Computed values

a-In–Ga–Zn–O with cation ratio In:Ga:Zn = 3:1:1, In atom (bonded to 6 O at 2.10 to 2.28 Å), melt-quench model no. 3, without defects by r2SCAN with semicore states (remark: such values missed their lab check, which had only other elements; a learned potential made the glass) → quadrupole coupling C_Q of ¹¹⁵In -222 MHz
a-InGaZnO4, In atom (bonded to 5 O; 3.99 Å from the defect) at interstitial H (charge +1; as a hydroxyl; nearest metals Zn at 2.2 Å, Zn at 2.4 Å, Zn at 2.7 Å, In at 2.7 Å and In at 2.9 Å) by HSE06 on r2SCAN geometries (remark: such values missed their lab check, which had only other elements; a learned potential made the glass) → quadrupole coupling C_Q of ¹¹⁵In 281 MHz